DFT results

| Compound | Symmetry | Method | Result |
|---|---|---|---|
| Li3VSe4 | P-43m | PET-OMat-S (machine-learned potential) | polycrystalline longitudinal elastic wave velocity v_l 2.381 km/s; aggregate shear-wave velocity V_S 1.253 km/s; Debye temperature from elastic wave velocities 134.3 K |
| ReMoS4 | Amm2 | rVV10 | density of states within about 0.2 eV of the Fermi energy 0.550 states/eV per atom |